V3Co (space group Pm-3n) by DFT-PBE -> shear modulus 112.1 GPa, elastic modulus 286 GPa
Th3Be2Si2C (space group R-3m, #166) by DFT-r2SCAN -> shear modulus 90.2 GPa, elastic modulus 217 GPa
SrGdAu2Sb2 (space group P6_3/mmc, #194) by r2SCAN+rVV10 -> shear modulus 33 GPa, elastic modulus 85 GPa
Gd3Au2In (space group P-3m1, #164) by DFT-r2SCAN -> shear modulus 20 GPa, elastic modulus 54 GPa